## PbBePd$_6$ [P4/mmm, no. 123]
r2SCAN meta-GGA results
net moment: 0.0 μB/atom

## Zn$_2$Pt$_3$Cr [P4/mmm, no. 123]
GGA-PBE results
net moment: 0.0 μB/atom

## Mn2Fe7Pt3Si8 [Pmmm]
GGA-PBE results
net moment: 0.0 μB/atom

## ZnAgF$_3$ [Pm$\bar{3}$m, no. 221]
HSE06 hybrid DFT results
net moment: 0.0 μB/atom

## PdNi$_2$Cl$_6$ [P2$_1$/m, no. 11]
GGA-PBE results
net moment: 0.7 μB/atom

## Pd$_6$NpSr$_2$ [P$\bar{3}$m1, no. 164]
GGA-PBE results
net moment: 0.0 μB/atom

## Cs$_2$I$_3$ [P4/mmm, no. 123]
r2SCAN+rVV10 results
net moment: 0.0 μB/atom

## La$_2$CaP$_2$ [I4/mmm, no. 139]
r2SCAN meta-GGA results
net moment: 0.1 μB/atom

## Cu$_2$PbBr$_6$ [P2$_1$, no. 4]
r2SCAN+rVV10 results
net moment: 0.0 μB/atom

## PdMn$_2$ [I4/mmm, no. 139]
r2SCAN meta-GGA results
net moment: 0.0 μB/atom

## CaRbAs [P4/nmm, no. 129]
r2SCANh results
net moment: 0.0 μB/atom

## Li3RuO3 [P1]
r2SCAN meta-GGA results
net moment: 0.0 μB/atom

## AuNa$_2$ [I4/mcm, no. 140]
r2SCAN+rVV10 results
net moment: 0.0 μB/atom

## HfTe$_3$ [P2$_1$/m, no. 11]
rev-vdW-DF2 results
net moment: 0.0 μB/atom

## LuAuTe2 [P-3m1]
r2SCAN+rVV10 results
net moment: 0.0 μB/atom

## BaCdSnTe4 [I-4]
r2SCAN meta-GGA results
net moment: 0.0 μB/atom

## NbLaBa$_2$O$_6$ [P2$_1$/c, no. 14]
r2SCAN meta-GGA results
net moment: 0.0 μB/atom

## Ni$_4$CoTh [P$\bar{6}$m2, no. 187]
r2SCAN meta-GGA results
net moment: 0.4 μB/atom

## BiTeF [R-3m]
r2SCAN+D4 results
net moment: 0.0 μB/atom

## Fe$_8$Ca$_3$Ge$_2$As$_6$ [Amm2, no. 38]
r2SCAN meta-GGA results
net moment: 0.0 μB/atom

## half-Heusler NiScSb [F$\bar{4}$3m, no. 216]
r2SCAN meta-GGA results
net moment: 0.0 μB/atom

## TiCa$_2$O$_4$ [P2$_1$, no. 4]
r2SCAN meta-GGA results
net moment: 0.0 μB/atom

## Cs2TlInF6 [Fm-3m]
r2SCAN+rVV10 results
net moment: 0.0 μB/atom

## Ce2PdN2H2 [I4/mmm]
r2SCAN meta-GGA results
net moment: 0.0 μB/atom